[DFT (r2SCAN)] Sc₅HfCu₆ [Cmmm, no. 65]: wavelength of the dip in reflectivity = 460 nm, reflectance at the local minimum of the reflection spectrum = 30 %
[r2SCAN+rVV10] La₃Y₃ScSe₈ [R3̄m, no. 166]: wavelength of the dip in reflectivity = 470 nm, reflectance at the local minimum of the reflection spectrum = 10 %
[DFT (r2SCAN)] LaYPd₂As₂ [P3̄m1, no. 164]: wavelength of the dip in reflectivity = 430 nm, reflectance at the local minimum of the reflection spectrum = 37 %
[DFT (r2SCAN)] Li2PtAl2 [R-3m]: wavelength of the dip in reflectivity = 410 nm, reflectance at the local minimum of the reflection spectrum = 24 %
[DFT (r2SCAN)] Ba₄Pt₃ [I4̄3d, no. 220]: wavelength of the dip in reflectivity = 610 nm, reflectance at the local minimum of the reflection spectrum = 20 %
[DFT (r2SCAN)] Yb₂Pd₂Cd [P4/mbm, no. 127]: wavelength of the dip in reflectivity = 390 nm, reflectance at the local minimum of the reflection spectrum = 42 %
[DFT (r2SCAN)] BaZn₂Al₄ [Cmmm, no. 65]: wavelength of the dip in reflectivity = 480 nm, reflectance at the local minimum of the reflection spectrum = 67 %
[r2SCAN+rVV10] Sr₂RhGe [R3m, no. 160]: wavelength of the dip in reflectivity = 570 nm, reflectance at the local minimum of the reflection spectrum = 37 %
[DFT (r2SCAN)] LaNiAgSn₂ [P4/nmm, no. 129]: wavelength of the dip in reflectivity = 460 nm, reflectance at the local minimum of the reflection spectrum = 42 %
[DFT (r2SCAN)] RuRh₄ [I4/m, no. 87]: wavelength of the dip in reflectivity = 390 nm, reflectance at the local minimum of the reflection spectrum = 75 %
[DFT (r2SCAN)] Pr₂₁Fe₈C₁₂Bi₇ [Fm3̄m, no. 225]: wavelength of the dip in reflectivity = 570 nm, reflectance at the local minimum of the reflection spectrum = 38 %
[DFT (r2SCAN)] CaAuIn₅ [P4/mmm, no. 123]: wavelength of the dip in reflectivity = 440 nm, reflectance at the local minimum of the reflection spectrum = 65 %
[DFT (r2SCAN)] VCrRhPt [I4̄m2, no. 119]: wavelength of the dip in reflectivity = 720 nm, reflectance at the local minimum of the reflection spectrum = 58 %
[DFT (r2SCAN)] Mg₂ZnAl₉ [P4/mmm, no. 123]: wavelength of the dip in reflectivity = 720 nm, reflectance at the local minimum of the reflection spectrum = 77 %
[r2SCAN+rVV10] Y5RhTe4 [I4/mmm]: wavelength of the dip in reflectivity = 680 nm, reflectance at the local minimum of the reflection spectrum = 21 %
[DFT (r2SCAN)] HfPt6Cu5 [Cmmm]: wavelength of the dip in reflectivity = 460 nm, reflectance at the local minimum of the reflection spectrum = 53 %
[DFT (r2SCAN)] ordered HfRhCuIn₀.₅Al₀.₅ [P4̄m2, no. 115]: wavelength of the dip in reflectivity = 560 nm, reflectance at the local minimum of the reflection spectrum = 33 %
[DFT (r2SCAN)] ScRh₂Zn [P4/mmm, no. 123]: wavelength of the dip in reflectivity = 400 nm, reflectance at the local minimum of the reflection spectrum = 39 %
[DFT (r2SCAN)] BaScSi [P4/nmm, no. 129]: wavelength of the dip in reflectivity = 420 nm, reflectance at the local minimum of the reflection spectrum = 40 %
[r2SCAN+rVV10] Y₃SbTe₂ [Immm, no. 71]: wavelength of the dip in reflectivity = 730 nm, reflectance at the local minimum of the reflection spectrum = 13 %
[DFT (r2SCAN)] Sc₅MgPt₄ [P4/mmm, no. 123]: wavelength of the dip in reflectivity = 390 nm, reflectance at the local minimum of the reflection spectrum = 24 %
[r2SCAN+rVV10] AuNb₂Se₆ [C2/m, no. 12]: wavelength of the dip in reflectivity = 400 nm, reflectance at the local minimum of the reflection spectrum = 35 %
[DFT (r2SCAN)] ScMgPt₆ [P4/mmm, no. 123]: wavelength of the dip in reflectivity = 610 nm, reflectance at the local minimum of the reflection spectrum = 51 %
[DFT (r2SCAN)] Sr₂Ca₂In₂N [I4₁/amd, no. 141]: wavelength of the dip in reflectivity = 550 nm, reflectance at the local minimum of the reflection spectrum = 43 %
[DFT (r2SCAN)] Sr2AgGa5 [Cmcm]: wavelength of the dip in reflectivity = 580 nm, reflectance at the local minimum of the reflection spectrum = 55 %
[DFT (r2SCAN)] AgAu₂Bi [P4/mmm, no. 123]: wavelength of the dip in reflectivity = 500 nm, reflectance at the local minimum of the reflection spectrum = 57 %
[DFT (r2SCAN)] Ca₅Au₄Ge [P4/mmm, no. 123]: wavelength of the dip in reflectivity = 410 nm, reflectance at the local minimum of the reflection spectrum = 37 %
[DFT (r2SCAN)] MgZrIn2 [Cmmm]: wavelength of the dip in reflectivity = 660 nm, reflectance at the local minimum of the reflection spectrum = 52 %
[DFT (r2SCAN)] YGaSn [I4₁md, no. 109]: wavelength of the dip in reflectivity = 480 nm, reflectance at the local minimum of the reflection spectrum = 45 %
[r2SCAN+rVV10] Th6Si2PTe3 [C2/m]: wavelength of the dip in reflectivity = 630 nm, reflectance at the local minimum of the reflection spectrum = 27 %
[DFT (r2SCAN)] TiCrMn₂ [Fm3̄m, no. 225]: wavelength of the dip in reflectivity = 420 nm, reflectance at the local minimum of the reflection spectrum = 37 %
[DFT (r2SCAN)] Sc₈Rh₂Al [Imm2, no. 44]: wavelength of the dip in reflectivity = 420 nm, reflectance at the local minimum of the reflection spectrum = 42 %